First-principles data

Within PET-MAD-S 1.6 (machine-learned potential), Y4TiN5 (I4/m) is found to have a shear modulus (VRH average) of 127.5 GPa, an aggregate Young's modulus Y (VRH) of 303.1 GPa, an elastic stiffness coefficient c11 of 337.9 GPa, an elastic stiffness coefficient c12 of 81.36 GPa, an elastic stiffness coefficient c13 of 73.56 GPa and an elastic stiffness coefficient c33 of 324.9 GPa.